Calculations on substitutional chlorine (Cl_C) in cubic diamond (C) (charge +1, spin 1, about C2v symmetry) with r²SCAN on HSE06 geometries (remark: such values missed their lab check; not corrected for spin contamination; D's sign means little) yield a spin-spin contribution to the zero-field splitting D of 3828 MHz and a magnitude of the zero-field splitting parameter E (spin-spin contribution only) of 1084 MHz.

Calculations on a silicon vacancy defect (Vac_Si) in 3C-SiC (F-43m) (3C structure, Q = -1, electron spin 3/2, defect symmetry roughly Td (-43m)) with DD-PBE0 on HSE06 geometries (remark: such values missed their lab check; not corrected for spin contamination; values under 150 MHz may be the supercell's) yield a spin-spin contribution to the zero-field splitting D of 0.00 MHz and a magnitude of the zero-field splitting parameter E (spin-spin contribution only) of 0.00 MHz.

With DFT-HSE06, we obtain for substitutional carbon on the oxygen site complexed with substitutional magnesium on the silicon site (C_O–Mg_Si) in α-quartz SiO2 (P3_221) (q = 0, S = 1, approximate C1 symmetry) (remark: such values missed their lab check; the ground state is unsure; not corrected for spin contamination) a spin-spin contribution to the zero-field splitting D of 24438 MHz and a magnitude of the zero-field splitting parameter E (spin-spin contribution only) of 682 MHz.

Calculations on N on O's site in wurtzite ZnO (P63mc) (charge +1, spin 1, about C1 symmetry) with DD-PBE0 on HSE06 geometries (remark: such values missed their lab check; this charge is never the stable one; not corrected for spin contamination) yield a spin-spin contribution to the zero-field splitting D of 31606 MHz and a magnitude of the zero-field splitting parameter E (spin-spin contribution only) of 393 MHz.